First-principles data

| Formula | System | Method | Remark | Result |
|---|---|---|---|---|
| HfSe2-supported ZrSSe layer (S-Zr-Se bottom to top) in the registry halfway between AbC AbC and AbC BcA | atomic planes listed from the bottom, A/B/C for anions, layers strained to share one in-plane unit cell | rev-vdW-DF2 | not checked against measurements | potential step (top vacuum minus bottom vacuum) -84.2 mV |
| bilayer of PtSSe (Se-Pt-S from the bottom) on H-MoTe2 in AbA CbA stacking | atomic planes listed from the bottom, A/B/C for anions, layers strained to share one in-plane unit cell | rev-vdW-DF2 | not checked against measurements | potential step (top vacuum minus bottom vacuum) -887.0 mV; in-plane rigid-layer mode frequency 13.1 cm^-1; wavenumber of the rigid-layer breathing mode 22.0 cm^-1 |
| bilayer of BiTeCl (Te-Bi-Cl from the bottom) midway between AbC AbC and AbC BcA stacking | site letters run upward through the stack, cations lowercase and anions uppercase | optB86b-vdW | not checked against measurements | potential step (top vacuum minus bottom vacuum) -1969.7 mV |
| PtSSe-on-PtS2 bilayer, AbC AbC stacked, with the PtSSe layer ordered Se-Pt-S upward | atomic planes listed from the bottom, A/B/C for anions, layers strained to share one in-plane unit cell | rev-vdW-DF2 | not checked against measurements | potential step (top vacuum minus bottom vacuum) -460.3 mV; in-plane rigid-layer mode frequency 25.4 cm^-1; wavenumber of the rigid-layer breathing mode 24.9 cm^-1 |
| AbbA BccB bilayer of GaSe-type Ga2SSe with an S/S interface, atomic planes Se-Ga-Ga-S-S-Ga-Ga-Se from the bottom | site letters run upward through the stack, cations lowercase and anions uppercase | HSE06-D3(BJ) on r²SCAN+rVV10 geometries | not checked against measurements | potential step (top vacuum minus bottom vacuum) 0.4 mV |
| an antiparallel bilayer of GaSe-type InS on SnSe2 in AbC CbbC stacking | sites lettered from the bottom, anions in capitals, strained to a common lattice | HSE06-D3(BJ) on r²SCAN+rVV10 geometries | not checked against measurements | potential step (top vacuum minus bottom vacuum) 16.1 mV |
| bilayer of GaSe-type Ga2SSe (S-Ga-Ga-Se from the bottom) on SnS2 midway between AbC AbbA and AbC BccB stacking | atomic planes listed from the bottom, A/B/C for anions, layers strained to share one in-plane unit cell | optB86b-vdW | not checked against measurements | potential step (top vacuum minus bottom vacuum) 310.5 mV |
| a bilayer of HfSSe (Se-Hf-S from the bottom) on ZrS2 in AbC BaC stacking | sites lettered from the bottom, anions in capitals, strained to a common lattice | rev-vdW-DF2 | not checked against measurements | potential step (top vacuum minus bottom vacuum) -28.6 mV; in-plane rigid-layer mode frequency 14.1 cm^-1; wavenumber of the rigid-layer breathing mode 34.1 cm^-1 |
| bilayer of α-In2Se3-type Al2Te3 (fourfold side down) in AbBcA BaAcB stacking | site letters run upward through the stack, cations lowercase and anions uppercase | r²SCAN+rVV10 | not checked against measurements; rough, as the gap is nearly or fully closed | potential step (top vacuum minus bottom vacuum) -2536.5 mV; electron transfer from the bottom layer to the top layer -6.90 ×10¹² cm⁻² |
| AP-AlSe/PtSe2 with GaSe-type AlSe above PtSe2, AbC AccA stacking | atomic planes listed from the bottom, A/B/C for anions, layers strained to share one in-plane unit cell | optB86b-vdW | not checked against measurements | potential step (top vacuum minus bottom vacuum) 260.1 mV; in-plane rigid-layer mode frequency 16.0 cm^-1; wavenumber of the rigid-layer breathing mode 26.8 cm^-1 |
| bilayer of GaSe-type Ga2SSe (Se-Ga-Ga-S from the bottom) on HfS2 in AbC CaaC stacking | atomic planes listed from the bottom, A/B/C for anions, layers strained to share one in-plane unit cell | optB86b-vdW | not checked against measurements | potential step (top vacuum minus bottom vacuum) -137.2 mV |
| a bilayer of ZrSSe (Se-Zr-S from the bottom) on PtSe2 in AbC AcB stacking | sites lettered from the bottom, anions in capitals, strained to a common lattice | optB86b-vdW | not checked against measurements | potential step (top vacuum minus bottom vacuum) 148.2 mV; in-plane rigid-layer mode frequency 14.1 cm^-1; wavenumber of the rigid-layer breathing mode 29.3 cm^-1 |